Formula, Case, Functional, Remark, Result
bare Mo(110) slab, "S atom (bonded to 4 Mo of the surface) of reacted SF4 (split into S (on Mo) and 4 × F (on Mo)), surface concentration Γ = 0.89 nm⁻²", PBEsol ΔSCF on r2SCAN+rVV10 geometries, not checked against measurements; other products may be lower, shift in S 2p3/2 core ionisation energy (binding energy plus adsorbate-free surface work function) relative to sulfur attached to 4 F in SF4 gas -10.53 eV
OH-terminated α-cristobalite SiO2(101) bearing 4.9 single Si–OH groups per square nanometer, "S atom (in HMnS; bonded to H and Mn; accepting an H bond from O) of the adsorbed product of the step O-Mn(EtCp)* + H2S → O-Mn(SH)* + EtCpH (earlier: Mn(EtCp)2 binds at O-H and loses EtCp as EtCpH), surface concentration Γ = 0.61 nm⁻²", HSE06 ΔSCF on r2SCAN+rVV10 geometries, not checked against measurements; the product may have lower forms, S 2p3/2 binding energy shift relative to S bonded to 2 H in gas-phase H2S -2.83 eV